Task: estimate the HSE06 result for trigonal Y₃ScC₂Se₂ (space group No. 156).
Answer: computed min. direct gap 1.066 eV

Task: estimate the HSE06 result for the (110) surface of RhNbO4 (space group I41md) (11.9 Å film).
Answer: computed min. direct gap 2.363 eV

Q: What does HSE12+SOC give for the (11-20) surface of Mg2Zn3S4Te (space group R3m) (7.9 Å film)?
A: The computed min. direct gap is 3.225 eV.

Task: estimate the HSE06+D3 result for an ultrathin sheet of monoclinic SiSTe (space group No. 14) (2 monolayers).
Answer: computed min. direct gap 2.964 eV

Task: estimate the HLE17 result for the (100) facet of orthorhombic Hg₃SSe₂ (space group No. 36) (19.2 Å thick film).
Answer: computed min. direct gap 0.696 eV

Q: What does HSEsol+SOC give for the (100) facet of tetragonal FrCdP (space group No. 129) (15.7 Å thick film)?
A: The computed min. direct gap is 0.668 eV.

Task: estimate the rev-vdW-DF2 result for the (010) facet of monoclinic Rb₃LuF₆ (space group No. 12) (13.1 Å thick film).
Answer: computed min. direct gap 4.368 eV

Task: estimate the HSE03 result for InGaSb2 (space group I-42d).
Answer: computed min. direct gap 0.322 eV
In the lab, Ga0.5In0.5Sb (alloy, F-43m) shows a band gap of 0.34 eV.

Q: What does HSE06 give for orthorhombic Sr₃SSe₂ (space group No. 71)?
A: The computed min. direct gap is 3.639 eV.

Q: What does r2SCAN+D3(BJ) give for the (001) facet of tetragonal Ba₂HfO₄ (space group No. 139) (13.3 Å thick film) (remark: doubtful: the cell, or its vacuum, may be too small for this result)?
A: The computed min. direct gap is 3.413 eV.

Q: What does LDA give for the (112̄0) facet of rhombohedral Cs₃GaF₆ (space group No. 148) (13.4 Å thick film)?
A: The computed min. direct gap is 5.041 eV.

Q: What does PBEsol give for rhombohedral BaLaNO (space group No. 160)?
A: The computed min. direct gap is 0.869 eV.